DFT results

## Ga$_{3}$AlPAs$_{3}$ (Cm)
DFT-PBE results
calculated widest gap near the Fermi level: 0.700 eV
calculated gap between filled and empty levels: 0.700 eV

## epsilon-GaTe (P-6m2), Zn substituting for Ga (site 1 of 2), 1 in 16
PBE+D3(BJ) results
remark: doubtful: the moment doesn't fit the electron count, so bands are partly filled on this k-mesh
net spin moment of the cell: 0.515 μB
largest spin moment on one atom: 0.018 μB

## tetragonal WSi2 (I4/mmm)
DFT (LDA) results
density of states within about 0.2 eV of the Fermi level: 0.086 states/eV per atom

## WMoS$_{4}$ (C2/m)
DFT-PBE results
remark: doubtful: it includes the strain energy of another functional's geometry
energy of formation: -0.9 eV/atom